1. tin platinum sulfide (SnPtS$_4$) in P3m1, trigonal: B3LYP calculated band gap 1.83 eV
2. ytterbium platinum arsenide (YbPtAs) in P-62m, hexagonal, P = 6 GPa: r2SCAN mass per unit volume 13.79 g/cc, mean nearest-neighbor separation 2.654 angstrom, average Pt-site bond length (12 nearest neighbors) 2.916 angstrom
3. Ta-W-Ti compound Ta$_3$W$_3$Ti$_2$ in Immm, orthorhombic: EAM (force field) V/N 17.1 Å³ per atom
4. gold copper iron oxide (AuCuFe$_2$O$_4$) in P-6m2, hexagonal, (0001)-plane biaxial strain: -2.4%: r2SCAN V/N 11.4 Å³ per atom
5. Sr4Se3 in R-3m: PET-OMat-S (machine-learned potential) bulk elastic modulus 26 GPa
6. C$_2$SiZr in P3m1, trigonal, (0001)-plane biaxial strain: +1%: PBEsol V/N 13.3 Å³ per atom
7. Al6Si5 in R-3c, -1% uniaxial strain along [0001]: TPSS conduction-band effective mass 0.42 m_0
8. Ta-W-Co compound Ta$_5$WCo$_4$ in P4/mmm, tetragonal, cell parameters taken from Ta$_5$WMo$_4$: PBEsol density of electronic states g(E) within roughly 0.2 eV on either side of the Fermi level 0.783 states/eV per atom, spin polarization P close to the Fermi level 43.35 %, shear modulus (VRH average) 46.59 GPa, VRH-averaged elastic modulus E 125.7 GPa, second-order elastic constant C$_{11}$ 228.1 GPa, second-order elastic constant C$_{12}$ 102.0 GPa